Simulation summary

crystal & symmetry & functional & density of states effective mass for electrons [m_0] & conduction-band effective DOS at 300 K [per cm³] & ΔE to next CB [eV] & valence-band hole effective mass [m_0] & valence-band density-of-states effective mass [m_0] & hole effective density of states (Nv) at 300 K [per cm³] \\
\hline
Na$_2$CdPdF$_6$ & P2$_1$/c & DFT (r2SCAN) & 21 & 2.5e+21 & 0.00 & 19 & 17 & 1.7e+21 \\